{"compound": "Hf3Zr7Ga3Sb3", "space_group": "P-62m", "system": "Hf_{Zr} (q = 0) (15-fold site), 32-atom cell", "method": "r2SCAN meta-GGA", "avg. 1NN radial relaxation around the defect (+ outward, − inward) [angstrom]": -0.006, "largest displacement of a host atom [angstrom]": 0.014}